PBEsol + a Boltzmann-Landauer line model gives a polycrystalline C54 TiSi2 interconnect line with no liner (trench aspect ratio (depth:width) of 2, 295 K, walls fully diffuse, grain size = linewidth) (remark: not checked against measurements; some of the line model's inputs missed their lab checks) a linear resistance (R per unit length) of the line in a 8 nm wide trench of 3740 Ω/μm, a linear resistance (R per unit length) of the line in a 10 nm wide trench of 2020 Ω/μm, a linear resistance (R per unit length) of the line in a 15 nm wide trench of 675 Ω/μm, a linear resistance (R per unit length) of the line in a 20 nm wide trench of 317 Ω/μm and a linear resistance (R per unit length) of the line in a 50 nm wide trench of 32.8 Ω/μm.
RPBE gives In_Ni in nickel (Ni) (remark: this method missed its lab check) a V_rel of 9.3 Å3, a formation energy sensitivity to equibiaxial tensile strain in the (111) plane, ∂E_form/∂ε of -148 meV/% and a dE_f/dε (uniaxial stress ∥ [100], tensile ε > 0) of -30 meV/%.
RPBE-D3//r2SCAN+rVV10 predicts that pyridine adsorbed on hydroxylated rutile SnO2(110), with 4.7 terminal OH and 4.7 bridging OH per nm² (0.78 intact molecules per nm²) (remark: not checked against measurements; depends on the slab's thickness) has a binding energy to the surface (negative if bound) of -0.66 eV.
DFT (PBEsol) gives Ba2Nb5O9 (P4/mmm, #123) (r2SCAN-relaxed structure) a Fermi velocity averaged over the Fermi surface of 5.71 ×10⁵ m/s.